First-principles data

DFT (r2SCAN) run on Co12 La2 Si7 (P-6, no. 174) finished: 3p orbital population per Si atom (occupied states) = 3.0, centre of gravity of the occupied Si 3p states with respect to the Fermi energy = -3.92 eV
r2SCAN+rVV10 run on P2 S6 Sc1 (R3, no. 146) finished: 3d orbital population per Sc atom (occupied states) = 1.6, 3p orbital population per P atom (occupied states) = 2.9, 3p orbital population per S atom (occupied states) = 4.5, centre of gravity of the occupied S 3p states with respect to the Fermi energy = -2.11 eV